We ran r2SCAN on Zn3BeSe4 [P-4m2] and found that its ρ is 5.08 g cm⁻³, its E_hull (compound itself excluded from the hull) is 22 meV atom⁻¹ and its crystal binding energy relative to isolated atoms is 3.14 eV per atom.
When MnGeO4 [P2/c] is calculated with r2SCAN, the ρ is 5.79 g cm⁻³, the E_hull (compound itself excluded from the hull) is 34 meV atom⁻¹ and the crystal binding energy relative to isolated atoms is 4.93 eV per atom.